Computed values

r2SCAN+rVV10 run on single F atom adsorbed on monolayer 1T-ZrS₂ (remark: not checked against measurements; may depend on the cell and k-mesh) finished: adatom adsorption energy, E_ads = E(slab+atom) − E(slab) − E(atom) = -2.520 eV
RPBE run on single Ru adatom on 1.5% biaxially tensile-strained Pt(111) (remark: the same calculation in r2SCAN+rVV10 missed its lab check on metal adatoms; the program warned about an electronic state) finished: adatom adsorption energy, E_ads = E(slab+atom) − E(slab) − E(atom) = -4.292 eV
r2SCAN+rVV10 run on single Pd adatom on the bare Ti termination of TiN(111) (remark: this method missed its lab check on metal adatoms; the slab's magnetism may be an artefact) finished: adatom adsorption energy, E_ads = E(slab+atom) − E(slab) − E(atom) = -5.008 eV
DFT-PBEsol run on one W adatom on 0.25 ML N/Cu(100) (remark: the same calculation in r2SCAN+rVV10 missed its lab check on metal adatoms; the adatom is metastable, as it's lower once it enters or rearranges the surface; the added element's arrangement is assumed) finished: adatom adsorption energy, E_ads = E(slab+atom) − E(slab) − E(atom) = -7.288 eV
r2SCAN+rVV10 run on single W atom adsorbed on a pseudomorphic Ag bilayer on Ru(0001) (remark: this method missed its lab check on metal adatoms; the adatom is metastable, as it's lower once it enters or rearranges the surface; the adatom is partly embedded, or the surface buckles under it; the added element's arrangement is assumed) finished: adatom adsorption energy, E_ads = E(slab+atom) − E(slab) − E(atom) = -2.642 eV
rev-vdW-DF2 run on single Ta adatom on the bare W termination of WC(0001) (remark: the same calculation in r2SCAN+rVV10 missed its lab check on metal adatoms) finished: adatom adsorption energy, E_ads = E(slab+atom) − E(slab) − E(atom) = -6.638 eV
rev-vdW-DF2 run on a single Cr adatom on monolayer 1T-PtS2 (remark: the same calculation in r2SCAN+rVV10 missed its lab check on metal adatoms; a closer site of lower spin may have been missed) finished: adatom adsorption energy, E_ads = E(slab+atom) − E(slab) − E(atom) = -1.923 eV
RPBE run on adsorbed Au monomer on compressively strained Al(111) (3%, biaxial) (remark: the same calculation in r2SCAN+rVV10 missed its lab check on metal adatoms) finished: adatom adsorption energy, E_ads = E(slab+atom) − E(slab) − E(atom) = -2.700 eV
DFT-PBEsol run on single Os atom adsorbed on monolayer 1T-HfS₂ (remark: the same calculation in r2SCAN+rVV10 missed its lab check on metal adatoms) finished: adatom adsorption energy, E_ads = E(slab+atom) − E(slab) − E(atom) = -6.143 eV
r2SCAN+rVV10 run on adsorbed Al monomer on compressively strained Ni(111) (1.5%, biaxial) (remark: this method missed its lab check on metal adatoms) finished: adatom adsorption energy, E_ads = E(slab+atom) − E(slab) − E(atom) = -4.109 eV
DFT-PBEsol run on individual Bi atom on the (0001) surface of Re (remark: the same calculation in r2SCAN+rVV10 missed its lab check on metal adatoms) finished: adatom adsorption energy, E_ads = E(slab+atom) − E(slab) − E(atom) = -4.105 eV
DFT-PBEsol run on individual Pd atom on the (0001) surface of Ti (remark: the same calculation in r2SCAN+rVV10 missed its lab check on metal adatoms; the program warned about an electronic state) finished: adatom adsorption energy, E_ads = E(slab+atom) − E(slab) − E(atom) = -5.434 eV
r2SCAN+rVV10 run on individual Bi atom on the (110) surface of W (remark: this method missed its lab check on metal adatoms) finished: adatom adsorption energy, E_ads = E(slab+atom) − E(slab) − E(atom) = -4.539 eV
RPBE run on a single Al adatom on Ta(110) under 3% of biaxial compression (remark: the same calculation in r2SCAN+rVV10 missed its lab check on metal adatoms) finished: adatom adsorption energy, E_ads = E(slab+atom) − E(slab) − E(atom) = -3.328 eV
HSE06+D3(BJ)//r2SCAN+rVV10 run on single adatom of Bi on a one-layer-thick WS₂ sheet (remark: the same calculation in r2SCAN+rVV10 missed its lab check on metal adatoms) finished: adatom adsorption energy, E_ads = E(slab+atom) − E(slab) − E(atom) = -0.523 eV
r2SCAN+rVV10 run on Co/TaC(100) (single adatom, bare surface) (remark: this method missed its lab check on metal adatoms; functionals disagree on its spin) finished: adatom adsorption energy, E_ads = E(slab+atom) − E(slab) − E(atom) = -2.966 eV